DFT results

We ran Boltzmann equation in r2SCAN on HfBa6O8 in Fm-3m, No. 225 and found that its share of the lattice thermal conductivity that is tunnelling between modes in r2SCAN at 300 K is 20.7 %, its ratio of the best direction's lattice thermal conductivity to the worst's at 300 K by the Boltzmann equation in r2SCAN is 1.00, its lattice thermal conductivity in its worst direction at 300 K by the Boltzmann equation in r2SCAN is 1.85 W/(m K), its mean width of the phonons, as a share of their frequency, in r2SCAN at 300 K is 5.6 % and its mean lattice thermal conductivity at 300 K by the Boltzmann equation in r2SCAN is 1.85 W/(m K).
We ran Boltzmann equation in r2SCAN on ZnMg3O4 in Pm-3m, No. 221 and found that its share of the lattice thermal conductivity that is tunnelling between modes in r2SCAN at 300 K is 2.68 %, its ratio of the best direction's lattice thermal conductivity to the worst's at 300 K by the Boltzmann equation in r2SCAN is 1.00, its lattice thermal conductivity in its worst direction at 300 K by the Boltzmann equation in r2SCAN is 23.15 W/(m K), its mean width of the phonons, as a share of their frequency, in r2SCAN at 300 K is 1.5 % and its mean lattice thermal conductivity at 300 K by the Boltzmann equation in r2SCAN is 23.15 W/(m K).
When Cu2TcBr6 in R-3 is calculated with Boltzmann equation in r2SCAN+rVV10, the share of the lattice thermal conductivity that is tunnelling between modes in r2SCAN at 300 K is 12.23 % and the mean width of the phonons, as a share of their frequency, in r2SCAN at 300 K is 4.7 %.
When Zn2HgMgO4 in I-42m, No. 121 is calculated with Boltzmann equation in r2SCAN, the share of the lattice thermal conductivity that is tunnelling between modes in r2SCAN at 300 K is 4.46 %, the ratio of the best direction's lattice thermal conductivity to the worst's at 300 K by the Boltzmann equation in r2SCAN is 1.65, the lattice thermal conductivity in its worst direction at 300 K by the Boltzmann equation in r2SCAN is 2.94 W/(m K), the mean width of the phonons, as a share of their frequency, in r2SCAN at 300 K is 2.1 % and the mean lattice thermal conductivity at 300 K by the Boltzmann equation in r2SCAN is 4.21 W/(m K).
We ran Boltzmann equation in r2SCAN on wolframite TaInO4 in P2/c, No. 13 and found that its share of the lattice thermal conductivity that is tunnelling between modes in r2SCAN at 300 K is 2.60 %, its ratio of the best direction's lattice thermal conductivity to the worst's at 300 K by the Boltzmann equation in r2SCAN is 1.68, its lattice thermal conductivity in its worst direction at 300 K by the Boltzmann equation in r2SCAN is 9.54 W/(m K), its mean width of the phonons, as a share of their frequency, in r2SCAN at 300 K is 1.4 % and its mean lattice thermal conductivity at 300 K by the Boltzmann equation in r2SCAN is 12.76 W/(m K).
We ran Boltzmann equation in r2SCAN on Nb4SrO10 in P1, No. 1 and found that its share of the lattice thermal conductivity that is tunnelling between modes in r2SCAN at 300 K is 13.69 %, its ratio of the best direction's lattice thermal conductivity to the worst's at 300 K by the Boltzmann equation in r2SCAN is 1.60, its lattice thermal conductivity in its worst direction at 300 K by the Boltzmann equation in r2SCAN is 2.61 W/(m K), its mean width of the phonons, as a share of their frequency, in r2SCAN at 300 K is 2.4 % and its mean lattice thermal conductivity at 300 K by the Boltzmann equation in r2SCAN is 3.56 W/(m K).
We ran Boltzmann equation in r2SCAN on Ga3Ag3SiSe8 in P-4, No. 81 and found that its share of the lattice thermal conductivity that is tunnelling between modes in r2SCAN at 300 K is 16.06 %, its ratio of the best direction's lattice thermal conductivity to the worst's at 300 K by the Boltzmann equation in r2SCAN is 1.20, its lattice thermal conductivity in its worst direction at 300 K by the Boltzmann equation in r2SCAN is 0.72 W/(m K), its mean width of the phonons, as a share of their frequency, in r2SCAN at 300 K is 4.1 % and its mean lattice thermal conductivity at 300 K by the Boltzmann equation in r2SCAN is 0.82 W/(m K).
We ran Boltzmann equation in r2SCAN on SrGa(BO3)F2 in P-62c and found that its share of the lattice thermal conductivity that is tunnelling between modes in r2SCAN at 300 K is 29.3 %, its ratio of the best direction's lattice thermal conductivity to the worst's at 300 K by the Boltzmann equation in r2SCAN is 1.54, its lattice thermal conductivity in its worst direction at 300 K by the Boltzmann equation in r2SCAN is 1.06 W/(m K), its mean width of the phonons, as a share of their frequency, in r2SCAN at 300 K is 6.4 % and its mean lattice thermal conductivity at 300 K by the Boltzmann equation in r2SCAN is 1.25 W/(m K).
We ran Boltzmann equation in r2SCAN on GaGeO3 in P-31m, No. 162 and found that its share of the lattice thermal conductivity that is tunnelling between modes in r2SCAN at 300 K is 1.18 %, its ratio of the best direction's lattice thermal conductivity to the worst's at 300 K by the Boltzmann equation in r2SCAN is 2.01, its lattice thermal conductivity in its worst direction at 300 K by the Boltzmann equation in r2SCAN is 21.65 W/(m K), its mean width of the phonons, as a share of their frequency, in r2SCAN at 300 K is 0.9 % and its mean lattice thermal conductivity at 300 K by the Boltzmann equation in r2SCAN is 36.20 W/(m K).
We ran Boltzmann equation in r2SCAN on Cu2BaO2 in I41/amd, No. 141 and found that its share of the lattice thermal conductivity that is tunnelling between modes in r2SCAN at 300 K is 10.9 %, its ratio of the best direction's lattice thermal conductivity to the worst's at 300 K by the Boltzmann equation in r2SCAN is 1.38, its lattice thermal conductivity in its worst direction at 300 K by the Boltzmann equation in r2SCAN is 2.30 W/(m K), its mean width of the phonons, as a share of their frequency, in r2SCAN at 300 K is 4.1 % and its mean lattice thermal conductivity at 300 K by the Boltzmann equation in r2SCAN is 2.88 W/(m K).
We ran Boltzmann equation in r2SCAN on InHg2AgTe4 in I-42m, No. 121 and found that its share of the lattice thermal conductivity that is tunnelling between modes in r2SCAN at 300 K is 9.14 % and its mean width of the phonons, as a share of their frequency, in r2SCAN at 300 K is 6.1 %.
We ran Boltzmann equation in r2SCAN on GaInAg2S4 in I-4, No. 82 and found that its share of the lattice thermal conductivity that is tunnelling between modes in r2SCAN at 300 K is 12.97 %, its ratio of the best direction's lattice thermal conductivity to the worst's at 300 K by the Boltzmann equation in r2SCAN is 1.15, its lattice thermal conductivity in its worst direction at 300 K by the Boltzmann equation in r2SCAN is 0.73 W/(m K), its mean width of the phonons, as a share of their frequency, in r2SCAN at 300 K is 3.6 % and its mean lattice thermal conductivity at 300 K by the Boltzmann equation in r2SCAN is 0.81 W/(m K).